## In3GaPSb3 (space group Pmm2, No. 25), v_Sb[0] center (site 1 of 3), 32-atom simulation cell, with respect to the elemental phases
MACE-MPA-0 (machine-learned potential) results
defect formation energy: 1.7 eV

## Si4C3Ge (space group P-4m2), neutral C-on-Si antisite (next to 2 C), 32-atom cell, from the pure elements
PET-OMat-S (machine-learned potential) results
defect formation energy: 2.0 eV